Simulation summary

optB88-vdW//r2SCAN+rVV10 gives the reaction O-H* + MoO2Cl2 → O-MoO2Cl* + HCl at a full inhibitor layer of acetylacetone (enol) (bound by Hacac + OH* → C5H7O2* + H2O; 3.3 per nm²), less one molecule per cell, on amorphous HfO2 with 6.7 OH/nm² (1.19 nm² cell) (remark: not checked against measurements; one patch of a glass that a learned potential made) a reaction energy (from the separated reactants to the separated products) of -0.31 eV.
DFT (r2SCAN) predicts that O diffusion along the Σ9 (114)[1-10] symmetric tilt grain boundary in bcc Mo (remark: this method missed its lab check) has an energy of the substitutional O above the most stable state of O there of 1.05 eV and an energy of the interstitial O above the most stable state of O there of 0.00 eV.